Computed values

monoclinic HfO2 (P21/c), S on O's site next to S on O's site, charge +1, spin 1/2, on the O site with 3 Hf at a mean 2.08 Å and the O site with 3 Hf at a mean 2.08 Å, about C1 symmetry, nucleus: S with 4 Hf at 2.40 to 3.08 Å and 1 S at 2.54 Å, part of the defect, 2.54 Å from the atom with the most spin by DFT-HSE06 (remark: this charge is never the stable one; the isotropic part lacks core polarization) => isotropic ³³S hyperfine coupling a 88.2 MHz, axial ³³S hyperfine coupling b (A∥ = a + 2b) 27.9 MHz